DFT results

TiPtSi2, (010)-cut slab, about 9 Å thick (on the ordered crystal's own axes) by DFT-r2SCAN → density of states N(E) averaged over approximately E_F ± 0.2 eV 0.496 states/eV per atom